[GGA-PBEsol] Ga2InP2As (Imm2), (0 1 0) face, 18.0 Å film: mean nearest-neighbor separation = 2.399 angstrom, extent of the slab's atomic coordinates along the surface normal = 16.66 angstrom, shortest interatomic distance = 2.351 angstrom
[r²SCAN] Al5P2As2Sb (Imm2), (0 1 0) face, 6.0 Å film: mean nearest-neighbor separation = 2.417 angstrom, extent of the slab's atomic coordinates along the surface normal = 4.878 angstrom, shortest interatomic distance = 2.348 angstrom
[GGA-PBE] Ta2TiC3 (P-3m1), (10-10) surface, 5.4 Å film: mean nearest-neighbor separation = 2.026 angstrom, extent of the slab's atomic coordinates along the surface normal = 4.218 angstrom, shortest interatomic distance = 2.005 angstrom
[GGA-PBE] Co2Ag2Al3 (Cm), (0 1 0) face, 4.3 Å film: mean nearest-neighbor separation = 2.441 angstrom, extent of the slab's atomic coordinates along the surface normal = 3.087 angstrom, shortest interatomic distance = 2.156 angstrom
[r²SCAN] wurtzite HgS (P63mc), (10-10) surface, 7.2 Å film: mean nearest-neighbor separation = 2.485 angstrom, extent of the slab's atomic coordinates along the surface normal = 5.433 angstrom, shortest interatomic distance = 2.447 angstrom
[GGA-PBEsol] ordered In0.5Sc0.5N (Pna21), (0 1 0) face, 3.5 Å film: mean nearest-neighbor separation = 2.004 angstrom, extent of the slab's atomic coordinates along the surface normal = 1.805 angstrom, shortest interatomic distance = 1.985 angstrom
[GGA-PBEsol] BiSb3SeTe5 (Cm), (0 1 0) face, 6.4 Å film: mean nearest-neighbor separation = 2.828 angstrom, extent of the slab's atomic coordinates along the surface normal = 5.718 angstrom, shortest interatomic distance = 2.579 angstrom
[GGA-PBE] Ru2PtNi (P4mm), (1 1 0) face, 7.6 Å film: mean nearest-neighbor separation = 2.539 angstrom, extent of the slab's atomic coordinates along the surface normal = 5.724 angstrom, shortest interatomic distance = 2.506 angstrom